With DFT-PBE, we obtain for HfZrO4 [P-4m2] a mass density of 8.113 g/cm³, an average distance from each atom to its closest neighbor of 2.072 angstrom, a cell parameter a of 3.605 angstrom, a unit cell dimension c of 5.255 angstrom and an average nearest-neighbor distance at the 4-coordinate Zr site of 2.077 angstrom. With DFT-PBEsol, we obtain for Sr2ZrTiO6 [I4/m] a mass density of 5.357 g/cm³, an average distance from each atom to its closest neighbor of 2.097 angstrom, a cell parameter a of 5.611 angstrom, a unit cell dimension c of 8.078 angstrom and an average nearest-neighbor distance at the 6-coordinate Zr site of 2.077 angstrom. Calculations on Pb3Hg2Se5 [C2/m] with DFT-r2SCAN yield a mass density of 8.672 g/cm³, an average distance from each atom to its closest neighbor of 2.927 angstrom, a cell parameter a of 13.95 angstrom, a length of lattice vector b of 4.231 angstrom, a unit cell dimension c of 10.41 angstrom and an interaxial angle β in the conventional cell of 118.0 degrees. With DFT-r2SCAN, we obtain for Zr2Rh4AlPb [R-3m] a mass density of 10.23 g/cm³, an average distance from each atom to its closest neighbor of 2.646 angstrom, a cell parameter a of 4.501 angstrom, a unit cell dimension c of 22.99 angstrom and an average nearest-neighbor distance at the 14-coordinate Pb site of 3.076 angstrom.